DFT results

A Ni-for-Cu substitution in NaCuHgHfO₄ [P2/c, no. 13] was studied in the study of a defect (r2SCAN, along one configuration coordinate), where its RT width of the acceptor PL band equals 0.38 eV and its Huang-Rhys factor of the defect equals 6.7.
Re₇CN₂ [P3m1, no. 156] was studied in r2SCAN meta-GGA, where its mean atomic volume equals 11.8 Å³/atom.
Within r2SCAN meta-GGA, the germanium disulphide(310) surface [Ibam, no. 72] is found to have a specific surface energy of 0.04 J/m2.
Within r2SCAN meta-GGA, DyNi₄Si [Cmmm, no. 65] (remark: 4f moments left out) is found to have a total magnetic moment per atom of 0.00 μB per atom.